Formula; Case; Method; Remark; Result
gas-phase reaction Ti(NMe2)4 → TiH(NMe2)3 + MeN=CH2; -; transition-state theory on CCSD(T)//PBE0-D3(BJ); not checked against measurements; "log10 of the HPL rate constant k∞ in s⁻¹ at 200 °C -8.9; log10 of the HPL rate constant k∞ in s⁻¹ at 300 °C -5.0; log10 of the HPL rate constant k∞ in s⁻¹ at 400 °C -2.3"
amorphous In-Ga oxide (In:Ga = 2:1); "O atom (of a hydroxyl; neighbours In at 2.08 Å (which has 4 O), In at 2.14 Å (6 O); H at 1.025 Å; 1.03 Å from the defect) at an O vacancy holding two H (charge +2; as one H on metal and a hydroxyl; the missing O was bonded to 3 In and 1 Ga; nearest metals In at 2.1 Å, Ga at 2.1 Å, In at 2.4 Å, In at 2.6 Å and In at 3.3 Å)"; LAK ΔSCF on r2SCAN geometries; "a learned potential made the glass; without the cell's charged background, about 0.2 eV higher per unit of positive charge"; ΔBE(O 1s) relative to the O mean in the defect-free film 1.19 eV
Hf0.5Zr0.5O2:La (Pca2₁, 6.25% cation-site substitution, 1.56% of O sites vacant for charge balance); zero stress, single Hf15Zr15La2O63 SQS, homogeneous polarization switching via Pbcm, O ions crossing the cation planes; r2SCAN+rVV10; -; "volume per cation site at the transition state 33.50 Å3; computed band-gap energy (at the transition state) 4.03 eV"
Si(100)-(2×1):H,OH with one of each on every dimer and all OH along the same edge of the row; B atom (bonded to 3 H, and to O of the surface) of intact adsorbed BH3, adsorption density 0.85 nm⁻²; PBEsol ΔSCF on r2SCAN+rVV10 geometries; its lab check passed, but had no case like this; B 1s binding energy (referenced to the vacuum level of the adsorbate-free surface, calibrated to one measured line) 193.63 eV
an isolated pair of neutral Ir and Hg atoms; lowest electronic state found, head-on collision, by centre-of-mass energy; scalar-relativistic LDA; not checked against measurements; "distance of closest approach at 300 eV 1.030 Å; distance of closest approach at 1000 eV 0.787 Å; distance of closest approach at 3000 eV 0.594 Å"
surface of monoclinic P21/c ZrO2 cut parallel to the (111) plane; with water at a chemical potential of -1.0 eV from a free molecule's energy at 0 K, lowest termination found; r2SCAN+rVV10; this method missed its lab check; surface energy 1.08 J/m²
gas-phase dissociative electron attachment e⁻ + BEt2Cl → BEt2⁻ + Cl; -; CCSD(T)//ωB97X-D3(BJ); not checked against measurements; thermochemical reaction threshold ΔE(0 K) 4.98 eV
tetragonal (P42/nmc) ZrO2 with Sr on 9.38% of the cation sites and compensating vacancies on 4.69% of the O sites; stress-free, one quasi-random Zr29Sr3O61 cell; hybrid DFT (HSE06); "not checked against measurements; the tetragonal cell is distorted, and is tetragonal only on average; nearer to cubic than to tetragonal"; "smallest pseudocubic lattice constant 5.135 Å; pseudocubic lattice parameter bpc, with apc ≤ bpc ≤ cpc 5.152 Å; length of the longest pseudocubic cell edge 5.164 Å"
amorphous In-Ga-Zn oxide (In:Ga:Zn = 1:2:1); "Ga atom (bonded to 4 O; 2.71 Å from the defect) at interstitial H (charge -1; as H on metal; nearest metals In at 1.8 Å, Ga at 2.2 Å, Ga at 2.7 Å, Zn at 3.1 Å and In at 3.1 Å)"; DFT (r2SCAN); "such values missed their lab check; a learned potential made the glass; usually not the lowest form at this charge"; "⁷¹Ga quadrupolar coupling constant C_Q -22.7 MHz; EFG tensor asymmetry 0.70"
In/Ta co-doped tetragonal HfO2 (P42/nmc) with 12.5% In and 12.5% Ta on the cation sites; stress-free, Hf24In4Ta4O64 SQS supercell, one configuration; r2SCAN+rVV10; "not checked against measurements; the tetragonal cell is distorted, and is tetragonal only on average"; "smallest pseudocubic lattice constant 5.056 Å; pseudocubic lattice parameter bpc, with apc ≤ bpc ≤ cpc 5.058 Å; length of the longest pseudocubic cell edge 5.231 Å"
6.25 cat.% La + 6.25 cat.% Y co-doped tetragonal ZrO2 (P42/nmc) with compensating O vacancies on 3.12% of O sites; stress-free, Zr28La2Y2O62 SQS supercell, one configuration; DFT (r2SCAN); "not checked against measurements; the tetragonal cell is distorted, and is tetragonal only on average"; mean electronic dielectric constant 4.95
monoclinic hafnium(IV) oxide; Sn_Hf–Sn_Hf center, defect charge of 0; DFT (r2SCAN); such values missed their lab check; "initial-state O 1s core-level binding-energy shift relative to the perfect crystal (single atom 3.2 Å from the defect center, lower value of the 2 inequivalent sites at that distance) -0.27 eV; initial-state O 1s core-level shift (CLS, binding-energy scale) from pristine bulk for one atom in the shell 3.2 Å from the defect center, higher in value of the shell's 2 site classes 0.01 eV; ΔEB(O 1s) w.r.t. perfect bulk (initial-state approx., 1 atom, 3.7 Å from defect center) 0.21 eV; ΔEB(O 1s) w.r.t. perfect bulk (initial-state approx., 1 atom, 3.8 Å from defect center) 0.11 eV"